Calculated properties

Q: What does hybrid DFT (HSE06) give for a neutral O interstitial defect in Nb<sub>3</sub>Pd<sub>2</sub> intermetallic in #139 (25-atom supercell)?
A: The density of states within about 0.4 eV of the Fermi level is 0.561 states/eV per atom.